Simulation summary

We ran r²SCAN+rVV10 on a C atom (bonded to 3 H and N) of intact adsorbed MeNH2 on clean NiAl(110) surface (coverage 1.08 per nm²) and found that its C-H bond distance is 1.09 Å, its C-N bond distance is 1.48 Å and its height above the topmost non-hydrogen atom of the adsorbate-free surface is 3.1 Å.

When a C atom (in CHO2; bonded to H and 2 O) of reacted HCOOH (split into CHO2 (on Si) and H (on O)) on dried amorphous SiO2 substrate with exposed, strained silicon sites and 1.4 × 10¹⁴ free OH groups per cm² (coverage 0.69 per nm²) is calculated with r²SCAN ΔSCF on r²SCAN+rVV10 geometries (remark: not checked against measurements; one small patch, and a learned potential made the glass; the surface is metastable, as it has a lower form; other products may be lower), the initial-state part of the C 1s shift (relative to C bonded to H and 2 O in gaseous HCOOH) is 1.02 eV.

We ran HSE06 on r²SCAN geometries on the recoil ejection of F from the surface of bare p(2×2) buckled-dimer (100) surface of silicon modified by adding 6.8 fluorine atoms per square nanometer (kick along the outward normal to the F atom, which has 1 F-Si bond to the surface and is outermost, 1.18 nm² cell at 0 K) (remark: the same calculation in r2SCAN missed its lab check on differences between elements' cohesive energies) and found that its energy to remove a neutral F atom to infinity without relaxation is 5.61 eV.

We ran RPBE//rev-vdW-DF2 on the dissociation of adsorbed CHNH2 into adsorbed CNH2 and H on Cu(111) and found that its E_TS − E_IS, with the adsorbed reactant as initial state is 0.90 eV.